1. orthorhombic V-Fe-Pt compound V₂FePt₃ [Cmmm]: r2SCAN (remark: not the ground state) near-Fermi-level density of states (DOS, window half-width ≈ 0.2 eV) 0.852 states/eV per atom, spin polarization near the Fermi level 23.72 %, maximum local spin moment 3.115 μ_B
2. (100) tetragonal Mg-Pt-Al compound MgPt₅Al₂ surface [I4/mmm], 6.0 Å film: HSE06 (remark: doubtful) near-Fermi-level density of states (DOS, window half-width ≈ 0.2 eV) 0.367 states/eV per atom